Computed values

perovskite-type SrHfO3, (001) film at +3% biaxial strain, space group Pnma, pseudocubic axes a ≤ b
functional: GGA-PBEsol
remark: the same calculation in PBEsol on the r2SCAN+rVV10 structure missed its lab check
optical permittivity along a: 4.47
optical permittivity along b: 4.47
optical permittivity along c: 4.40

TiO2:Al,F (rutile, 1 Al_Ti + 1 F_O in 8 f.u.), lowest arrangement found, (101) film clamped to the lattice of RuO2, space group P1, the ideal rutile cell's axes
functional: PBEsol on r2SCAN+rVV10 geometries
remark: this method missed its lab check; for one orientation of the dopants
optical permittivity along a: 6.49
optical permittivity along b: 6.31
optical permittivity along c: 7.39

perovskite SrHfO3 with 1 Mg for Hf and 2 La for Sr in 8 formula units, lowest arrangement found, stress-free, space group P1, pseudocubic axes a ≤ b ≤ c
functional: PBEsol on r2SCAN+rVV10 geometries
remark: this method missed its lab check
optical permittivity along a: 4.45
optical permittivity along b: 4.50
optical permittivity along c: 4.51

perovskite SrTiO3 with 4 La for Sr and 4 Al for Ti in 8 formula units, one quasi-random cell, stress-free, space group Cc, pseudocubic axes a ≤ b ≤ c
functional: PBEsol on r2SCAN+rVV10 geometries
remark: this method missed its lab check
optical permittivity along a: 5.27
optical permittivity along b: 5.35
optical permittivity along c: 5.35

Ruddlesden-Popper Sr2TiO4 with 2 La_Sr + 2 Al_Ti in a supercell of 4 formula units, lowest arrangement found, stress-free, space group Pmma, the ideal Ruddlesden-Popper cell's axes a ≤ b
functional: DFT-LDA
remark: the same calculation in PBEsol on the r2SCAN+rVV10 structure missed its lab check
optical permittivity along a: 4.58
optical permittivity along b: 4.58
optical permittivity along c: 4.58

perovskite-type CaTiO3, (001) film at +2% biaxial strain, space group Pmn21, pseudocubic axes a ≤ b
functional: DFT-LDA
remark: the same calculation in PBEsol on the r2SCAN+rVV10 structure missed its lab check
optical permittivity along a: 5.99
optical permittivity along b: 5.99
optical permittivity along c: 6.21

rutile TiO2 with 1 La for Ti and 1 Ta for Ti in 16 formula units, lowest arrangement found, stress-free, space group P1, the ideal rutile cell's axes a ≤ b
functional: GGA-PBEsol
remark: the same calculation in PBEsol on the r2SCAN+rVV10 structure missed its lab check; the rutile cell is partly reconstructed; the rutile cell can't hold a distortion that may lower it
optical permittivity along a: 6.56
optical permittivity along b: 6.65
optical permittivity along c: 7.80

anatase TiO2 co-doped with 4 In and 4 Sb on Ti sites per 8 formula units, lowest arrangement found, stress-free, space group I-4m2, the ideal anatase cell's axes a ≤ b
functional: GGA-PBEsol
remark: the same calculation in PBEsol on the r2SCAN+rVV10 structure missed its lab check
optical permittivity along a: 4.35
optical permittivity along b: 4.35
optical permittivity along c: 4.32

TiO2 (rutile), (101) film at +1% biaxial strain, space group P1, the ideal rutile cell's axes
functional: PBEsol on r2SCAN+rVV10 geometries
remark: this method missed its lab check; its symmetry isn't settled
optical permittivity along a: 7.21
optical permittivity along b: 7.25
optical permittivity along c: 8.83

silicon-alloyed rutile TiO2 containing 4 Si in place of Ti per 8 formula units, one quasi-random cell, stress-free, space group Cm, the ideal rutile cell's axes a ≤ b
functional: GGA-PBEsol
remark: the same calculation in PBEsol on the r2SCAN+rVV10 structure missed its lab check
optical permittivity along a: 5.27
optical permittivity along b: 5.27
optical permittivity along c: 6.18

TiO2:Al,F (rutile, 1 Al_Ti + 1 F_O in 8 f.u.), lowest arrangement found, (001) film at +2% biaxial strain, space group Cm, the ideal rutile cell's axes a ≤ b
functional: PBEsol on r2SCAN+rVV10 geometries
remark: this method missed its lab check
optical permittivity along a: 6.06
optical permittivity along b: 6.06
optical permittivity along c: 7.32

anatase TiO2 co-doped with 1 Ga and 1 V on Ti sites per 8 formula units, lowest arrangement found, stress-free, space group P-42m, the ideal anatase cell's axes a ≤ b
functional: PBEsol on r2SCAN+rVV10 geometries
remark: this method missed its lab check
optical permittivity along a: 6.88
optical permittivity along b: 6.88
optical permittivity along c: 6.51